{"compound": "Ge dangling bond (backed by two Si and one Ge) with added OH near the interface of SiO2 on relaxed Si0.25Ge0.75(001)", "system": "1.4 Å into the Si0.25Ge0.75 from interface 1", "method": "HSE06", "remark": "one site in one model; shallow levels aren't counted; a lower structure may be missing; its depth differs with its charge", "q (E_VBM ≤ EF ≤ E_CBM, Si0.25Ge0.75) [e]": 0.00}